Simulation summary

Calculations on a surface N atom (bonded to 2 H and Si, and to Cl of the adsorbate; level with the adsorbate-free surface's top heavy atom) beside intact adsorbed ClF3 on Si3N4(0001) (β phase, NH2: 6.0 nm⁻², NH: 6.0 nm⁻²) (adsorption density 0.67 nm⁻²) with r²SCAN ΔSCF on r²SCAN+rVV10 geometries (remark: its lab check passed, but had no case like this; at best metastable, as a reacted form is lower) yield a N 1s binding energy (referenced to the vacuum level of the adsorbate-free surface, calibrated to one measured line) of 403.51 eV, a N 1s chemical shift referenced to the substrate's own N 1s line of 3.09 eV, a N 1s core-level shift excluding final-state screening, relative to the same line of the substrate of 2.90 eV and a N 1s XPS shift due to final-state effects, measured from the substrate's own peak of 0.19 eV.
With PBEsol ΔSCF on r²SCAN+rVV10 geometries, we obtain for an N atom (in C12H33N4Ti; bonded to 2 C and Ti; N-C 1.45 to 1.46 Å, N-Ti 1.98 Å) of reacted Ti(NEtMe)4 (turned into C12H33N4Ti (with H from the slab, on O)) on (101)-oriented α-cristobalite SiO2 with a single-silanol surface concentration of 4.9 × 10¹⁴ cm⁻² (adsorption density 0.61 nm⁻²) (remark: its lab check passed, but had no case like this; other products may be lower) a N 1s binding energy (referenced to the vacuum level of the adsorbate-free surface, calibrated to one measured line) of 402.82 eV.